DFT-PBEsol predicts that a (100) slab of Sn2Al2La3 (space group Immm, No. 71) (6.6 Å thick film) has a DOS near E_F (about ±0.2 eV) of 1.088 states/eV per atom.

rVV10 gives Ga_Mg in trirutile-type Bi2MgO6 (substitution level 1/4) a calculated HOMO-LUMO energy gap ΔE_HL of 0.000 eV.

DFT-PBEsol gives Cd3Zn5Te8 (space group P1, No. 1) an average electron effective mass of 0.12 m_0.

SOGGA predicts that Se substituting for C (site 1 of 2) in TaNb2CN2 (space group P3m1) (1 in 8) has a DOS near E_F (about ±0.4 eV) of 0.324 states/eV per atom.

DFT (LDA) predicts that NbTa4Hf2C7 (space group I4mm, No. 107) has a DOS near E_F (about ±0.4 eV) of 0.298 states/eV per atom.

DFT (LDA) gives Al2GaPSb2 (space group Cm, No. 8) an average electron effective mass of 0.21 m_0.

DFT-PBEsol predicts that a (001) slab of VZr2N2 (space group C2/m, No. 12) (11.0 Å thick film) has a net magnetization of 0.18 μ_B/atom.

DFT (LDA) gives Zr2PtSi2 (space group Immm) (remark: doubtful: it includes the strain energy of another functional's geometry) a formation enthalpy of -1.11 eV/atom.